Calculated properties

AlSr, (10-10) surface slab, about 12 Å thick, with gallium in place of the outermost aluminum; HSE06; computed energy band gap 0.00 eV
CoMn4Ti5 (No. 123), (110) surface plane, film thickness 8.3 Å; r2SCAN (remark: doubtful); computed energy band gap 0.00 eV
half-Heusler PdMgSb, (110) surface plane, film thickness 19.9 Å; r²SCAN+SOC; computed energy band gap 0.00 eV
Zn2SrCs2S4 (No. 12); HISS; computed energy band gap 4.04 eV
Cu2SrBaSi2, (11-20) surface slab, about 8 Å thick, with calcium in place of the outermost barium; AM05; computed energy band gap 0.00 eV
bismuth oxyselenide (No. 15), (001) surface plane, film thickness 8.6 Å; r2SCAN; computed energy band gap 2.25 eV
Ra2GeO4 (No. 139), (001) surface plane, film thickness 13.3 Å; r²SCAN+D3(BJ); computed energy band gap 2.23 eV
BiSrNa (No. 189), (10-10) surface plane, film thickness 21.6 Å; sX-LDA; computed energy band gap 0.35 eV
Tl2MgSiTe4 (No. 121), (100) surface plane, film thickness 16.7 Å; r2SCAN; computed energy band gap 1.12 eV
Sn2InSe4 (No. 122), (110) surface plane, film thickness 3.5 Å; MS-B86bl; computed energy band gap 0.00 eV
RuMo2Te4 (No. 2); SCAN+rVV10; computed energy band gap 0.20 eV
Pd2Ca2Sr (No. 127), (100) surface plane, film thickness 15.8 Å; WC; computed energy band gap 0.00 eV
AgMg3Sr4 (No. 123); HISS; computed energy band gap 0.00 eV
hematite (iron sesquioxide), (11-20) surface plane, film thickness 4.7 Å; HSEsol; computed energy band gap 0.72 eV; vs measured: bulk Fe2O3 (R-3c): band gap = 2.1 eV (300 K)
SrGe2IBr5 (No. 8); HSE06; computed energy band gap 3.20 eV
Bi2Ba2O2Te3 (No. 12); HSE06; computed energy band gap 1.70 eV